DFT results

| compound | case | theory | remark | ⁷¹Ga QCC (C_Q) [MHz] |
|---|---|---|---|---|
| amorphous-phase InGaZnO4 | Ga atom (bonded to 5 O; 2.50 Å from the defect) at an O vacancy holding two H (charge +2; as one H on metal and a hydroxyl; the missing O was bonded to 2 In and 1 Ga; nearest metals Ga at 1.8 Å, In at 2.1 Å, In at 3.0 Å, Ga at 3.7 Å and Ga at 3.7 Å) | LAK on r²SCAN geometries | such values missed their lab check; a learned potential made the glass | -3.3 |